Computed values

ωB97M-V//ωB97X-D3(BJ) gives gaseous Al(SiCl3)Cl (name: chloro(trichlorosilyl)aluminium) (remark: not checked against measurements) an electron affinity (adiabatic) of 2.81 eV.
HSE06 predicts that the V_B defect in cubic BAs (F4̄3m) (global-minimum configuration found for each charge state) (remark: not checked against measurements) has a lowest eigenvalue of the elastic dipole tensor in charge state -2, with the Fermi level at the VBM (positive for lattice expansion) of -8.9 eV, a middle eigenvalue of the elastic dipole tensor, charge state -2, E_F at the valence band maximum (positive for lattice expansion) of 1.5 eV and a maximum eigenvalue of the elastic dipole tensor P_ij for q = -2 and E_F = E_VBM (positive = expansive) of 2.5 eV.
PBE0-D3(BJ) on r²SCAN+rVV10 geometries gives one Xe atom in non-crystalline SiO₂ (at the migration bottleneck of one glass model, inside a ring with 9 Si and 9 O members, centred 2.59 Å from the nearest atom before gas insertion, tightest contact 2.93 Å from guest Xe to host O) (remark: not checked against measurements; a learned potential made the glass) an activation energy of permeability (peak of the lowest-barrier path across the glass, gas-phase reference) of 0.65 eV and a diffusion energy barrier ΔE_diff (top of the easiest pathway through the glass, with the lowest-energy site as zero) of 1.10 eV.
ωB97M-V/SMD//B3LYP-D4 gives the HF-induced splitting of the Si–N bond in a water-solvated silicon nitride cluster (Si(NH₂)₂F-NHSiH₃) (associative attack at 1 molar etchant, with 2 more water molecules included explicitly) (remark: this method missed its lab check; in ωB97M-V/SMD it lies below a neighboring minimum, so is no barrier from that side) a ΔG‡(TS1) vs. separated reactants (Si–F formation, 25 °C) of 22.2 kJ/mol and a ΔG‡ for H transfer via TS3 measured from the separated reactants at 25 °C of -32.5 kJ/mol.
rev-vdW-DF2 predicts that Al(N(CH3)2)(EtCp) adsorbed on Al-terminated RuAl(100) has a net QTAIM charge on the adsorbate of 0.11 e, a work function change upon adsorption at one adsorbate per 1.61 nm² of -0.40 eV and a highest adsorbate normal-mode frequency (harmonic approximation) of 3130 cm⁻¹.
transition-state theory on optB88-vdW//r²SCAN+rVV10 gives bis(cyclopentadienyl)ruthenium adsorbed on a full inhibitor layer of pyridine (bound by pyridine → C5H4N* + ½ H2; 4.5 per nm²) on bare TiN(100) (1.78 nm² cell) (remark: not checked against measurements; with estimated vibrations) an Arrhenius activation energy of molecular desorption at 250 °C of 0.63 eV, a decadic logarithm of the molecular desorption rate constant in s⁻¹ at 150 °C of 8.8, a decadic logarithm of the molecular desorption rate constant in s⁻¹ at 250 °C of 10.3 and a decadic logarithm of the molecular desorption rate constant in s⁻¹ at 350 °C of 11.2.
HSE06 on r²SCAN geometries predicts that an O atom (neighbours In at 2.09 Å (which has 4 O), In at 2.13 Å (4 O), Zn at 2.15 Å (4 O), Zn at 2.16 Å (4 O); 2.55 Å from the defect) at an O vacancy (charge +1; the missing O was bonded to 2 In and 1 Ga; nearest metals Ga at 1.7 Å, In at 2.0 Å, In at 2.3 Å, Ga at 3.3 Å and Zn at 3.8 Å) in amorphous InGaZnO4 of low density (4.75 g/cm³) (remark: a learned potential made the glass; this form is never the stable one in HSE06) has a local s spin magnetization inside the PAW sphere of 0.006 electrons and a p component of the local spin magnetization in the PAW sphere of 0.060 electrons.
r²SCAN+rVV10 predicts that the reaction O-[C3H9Si]* + HfCl4 → O-HfCl3* + [C3H9Si]Cl at a full inhibitor layer of (dimethylamino)trimethylsilane (bound by SiMe3(NMe2) + H* → SiC3H9* + C2H7N; 3.9 per nm²) on amorphous Ta₂O₅ with 4.7 OH/nm² (1.27 nm² supercell) (remark: not checked against measurements; a higher saddle may lie on the way; one patch of a glass that a learned potential made; the slab has a lower form) has an E_TS relative to the separated reactants of 2.09 eV and a ΔE‡ (from the adsorbed state) of 2.50 eV.
HSE06 gives the In_Ga defect in β-Ga₂O₃ (C2/m) (oct. Ga site, charge state 0) a minimum principal value of the onsite force-constant tensor Φ_ii of the indium atom of 15.4 eV/Å², an In self-force constant in the principal direction of intermediate stiffness of 22.1 eV/Å² and an on-site IFC of In (stiffest axis) of 25.2 eV/Å².
ωB97M-V/SMD//B3LYP-D4 with no outer waters predicts that aqueous [Co(C4H4O6)(H2O)4]⁺ (octahedral, singlet, ligand bound by 1 alcohol O and 1 carboxyl O, protonated at alcohol O and carboxyl O; ligand, in any protonation state: L-tartrate) has a Co charge in Knizia's intrinsic atomic orbital scheme of 1.46 e, an intrinsic atomic orbital charge on the L-tartrate ligand of -1.15 e, a mean IAO partial charge on the H₂O ligands of 0.17 e and a most positive H atomic charge (IAO) of 0.447 e.
r²SCAN+rVV10 predicts that the band of the N-H stretch of hydrogen-bonded NH bonded to three Al (one mode per cell) at the reacting site after the step N-H* + MoO2Cl2 → N-MoO2Cl* + HCl on AlN(101̄0) with NH₂ and H coadsorbed one per site on all first-layer Al and N atoms respectively (cell area 0.9 nm²) (remark: the product may have lower forms) has a harm. freq. of 3202 cm⁻¹ and an ω_harm (D in place of H) of 2339 cm⁻¹.
r²SCAN ΔSCF on r²SCAN+rVV10 geometries gives a Si atom (bonded to 4 I) of intact adsorbed SiI4 on unpassivated silicon (100) in the p(2×2) tilted-dimer structure (0.85 nm⁻² coverage) (remark: not checked against measurements; at best metastable, as a reacted form is lower) an initial-state Si 2p3/2 chemical shift referenced to Si bonded to 4 I atoms in the free SiI₄ molecule of 0.43 eV.
harmonic transition-state theory on rev-vdW-DF2 predicts that the surface reaction CoH(PF₃)_ads → CoH_ads + PF₃_ads over Co(0001) (remark: this method missed its lab check on barriers; a ligand is bound by another atom than usual) has a log10 of the forward rate coefficient in s⁻¹ at 200 °C of 7.6, a log10 of the forward rate coefficient in s⁻¹ at 300 °C of 8.5 and a log10 of the forward rate coefficient in s⁻¹ at 400 °C of 9.2.
CCSD(T)//ωB97X-D3(BJ) gives gaseous WOBr (name: bromooxotungsten) (remark: not checked against measurements) a vertical ionization potential of 8.91 eV, an IE_ad of 8.40 eV and a vertical EA of 1.80 eV.
PBEsol on HSE06 geometries gives Mn on Ga's site in wurtzite GaN (P63mc) (charge 0, spin 2, about C3v symmetry, nucleus: Ga with 4 N at 1.94 to 1.97 Å, 3.17 Å from the atom with the most spin, mean of 3 alike) (remark: the isotropic part lacks core polarization) an isotropic hyperfine parameter a(⁶⁹Ga) of 22.3 MHz and a b(⁶⁹Ga) (axial hf term, A∥ = a + 2b) of 1.40 MHz.
DD-PBE0 on r²SCAN+rVV10 geometries predicts that tin-alloyed rutile TiO₂ containing 1 Sn in place of Ti per 8 formula units ((110)-oriented film under -2% biaxial strain, space group C2/m) (remark: not checked against measurements) has a computed bandgap of 3.33 eV.